Calculated properties

MACE-MPA-0 (machine-learned potential) run on orthorhombic UNi2Si2 (Fmmm), Ga_Si, 1 of 12 replaced finished: substitution energy = 0.92 eV
HSE run on Ge3Se2Te (P3m1), S substituting for Se (site 2 of 2), 1 in 8 (remark: doubtful: it includes the strain energy of another functional's geometry) finished: substitution energy = 0.11 eV
r2SCAN+rVV10 run on hawleyite (cadmium sulphide), Ge_S, 1 of 16 replaced (remark: doubtful: it includes the strain energy of another functional's geometry) finished: substitution energy = 4.30 eV
HSE run on tetragonal NaLiPo (P4/nmm), Cd_Li, 1 of 8 replaced (remark: doubtful: it includes the strain energy of another functional's geometry) finished: substitution energy = 2.18 eV
r²SCAN run on Nb2W2Ge3Si5 (Pmm2), As substituting for Ge (site 2 of 3), 1 in 6 finished: substitution energy = -0.20 eV
r2SCAN+rVV10 run on δ′-niobium mononitride (P6_3/mmc), La_Nb, 1 of 18 replaced (remark: doubtful: it includes the strain energy of another functional's geometry) finished: substitution energy = 2.29 eV
MACE-MPA-0 (machine-learned potential) run on hexagonal CaCu2Ga3 (P6/mmm), Au_Cu, 1 of 12 replaced finished: substitution energy = -0.37 eV
GGA-PBEsol run on Y3InN2 (P63/mmc), Ti substituting for Y (3-fold site), 1 in 18 finished: substitution energy = 0.29 eV
r²SCAN run on SrRh2As2 (P21/c), La substituting for Sr, 1 in 8 finished: substitution energy = -0.34 eV
HSE run on delafossite LaCuO2 (R-3m), Cu-site vanadium, 1 of 8 replaced finished: substitution energy = -0.63 eV
r²SCAN run on orthorhombic TiRuGe (Pnma), As_Ge, 1 of 8 replaced finished: substitution energy = -0.51 eV
GGA-PBEsol run on monoclinic SnGe5Te6 (Cm), Al_Ge (site 4 of 5), 1 of 15 replaced finished: substitution energy = -0.06 eV
r²SCAN run on orthorhombic MoPt2Si3 (Pmc2_1), Sn_Si (next to 1 Mo, 5 Pt and 2 Si), 1 of 12 replaced finished: substitution energy = 1.09 eV
GGA-PBEsol run on orthorhombic BaMg2Ga6 (Immm), Sr_Ba, 1 of 4 replaced finished: substitution energy = 0.13 eV
vdW-DF3-opt2 run on tetragonal Zr3Au2In (P4/mmm), W_Zr (next to 4 Au, 4 In and 4 Zr), 1 of 12 replaced (remark: doubtful: it includes the strain energy of another functional's geometry) finished: substitution energy = 2.18 eV
MS-PBEl run on monoclinic Ti3PtSi4 (Pm), W_Ti (site 3 of 3), 1 of 12 replaced (remark: doubtful: it includes the strain energy of another functional's geometry) finished: substitution energy = 1.68 eV
BEEF-vdW run on rhombohedral RbTlBr3 (R-3), Zn_Tl (site 1 of 2), 1 of 6 replaced (remark: doubtful: it includes the strain energy of another functional's geometry) finished: substitution energy = 0.17 eV
AM05 run on orthorhombic barium metasilicate, Sn_Si, 1 of 8 replaced (remark: doubtful: it includes the strain energy of another functional's geometry) finished: substitution energy = 4.93 eV
HSE run on galena (lead(II) sulfide), Mg_Pb, 1 of 16 replaced finished: substitution energy = -1.41 eV
HSE run on SrCa2Zn2 (C2/m), La substituting for Sr, 1 in 5 finished: substitution energy = 0.25 eV
HSE run on TaIr (Pmma), Mn substituting for Ta (site 2 of 2), 1 in 12 finished: substitution energy = 0.64 eV
GGA-PBEsol run on tetragonal CaNi2SiAs (I4mm), P_As, 1 of 5 replaced finished: substitution energy = -0.59 eV
HSE06+D3(BJ) run on rhombohedral SrCdSbBr (R-3m), As_Sb, 1 of 8 replaced (remark: doubtful: it includes the strain energy of another functional's geometry) finished: substitution energy = -0.23 eV
GGA-PBEsol run on hexagonal Nb3Te4 (P6_3/m), Mg_Nb, 1 of 18 replaced finished: substitution energy = 0.48 eV
r²SCAN run on triclinic Ca3Cu8Ga3 (P-1), Y_Ca (15-fold site), 1 of 6 replaced finished: substitution energy = -0.78 eV
r2SCAN+SOC run on cubic Pd2AgTe4 (Fd-3m), Bi_Ag, 1 of 8 replaced (remark: doubtful: it includes the strain energy of another functional's geometry) finished: substitution energy = 0.60 eV
MACE-MPA-0 (machine-learned potential) run on cubic Cu3AsS4 (P-43m), Li_As, 1 of 8 replaced finished: substitution energy = -1.21 eV
SevenNet-l3i5 (machine-learned potential) run on SnGe5SeTe5 (Pm), Cu substituting for Sn, 1 in 4 finished: substitution energy = 0.62 eV
PET-OMAD-S (machine-learned potential) run on tetragonal HfRuPdGa (I-4m2), Zr_Hf, 1 of 8 replaced finished: substitution energy = 0.10 eV
HSE run on PdV2Te6, Ir_V in a sheet, 1 of 6 replaced (remark: doubtful: the cells may be in different spin or electronic states, so their differences needn't come from the stated change) finished: substitution energy = -2.89 eV
optB86b-vdW run on D022 Pd3In, Zr_In, 1 of 8 replaced (remark: doubtful: it includes the strain energy of another functional's geometry) finished: substitution energy = -1.35 eV
r²SCAN run on orthorhombic Na2PtTe2 (Cmc2_1), As_Te (5-fold site), 1 of 12 replaced finished: substitution energy = 1.09 eV